| Formula | Case | Theory | Remark | Activation energy for reaction out of the adsorbed state from the Arrhenius equation at 250 °C [eV] | log10 of the surface reaction rate constant relative to the adsorbed state, k in s⁻¹, T = 250 °C | log10 of the reverse rate constant in s⁻¹ at 250 °C | log10 of the fraction of impinging molecules that react at 250 °C |
|---|---|---|---|---|---|---|---|
| amorphous SiO2 with 4.1 OH/nm² | reaction O-H* + AlMe2(OiPr) → O-AlMe2* + iPrOH (AlMe2(OiPr) = isopropoxodimethylaluminium) at a full inhibitor layer of acetic acid (bound by AcOH + OH* → C2H3O2* + H2O; 3.4 per nm²), at a gas pressure of 10 Pa, in a 1.45 nm² simulation cell | transition-state theory on rev-vdW-DF2//r²SCAN+rVV10 | not checked against measurements; one patch of a glass that a learned potential made; the slab has a lower form; with estimated vibrations | 0.94 | 4.0 | 6.0 | -5.2 |